First-principles data

| Crystal | Space group | Method | Calculated VBM–CBM gap [eV] |
|---|---|---|---|
| Li2MgGeS4 | I-4 | mBEEF | 3.6 |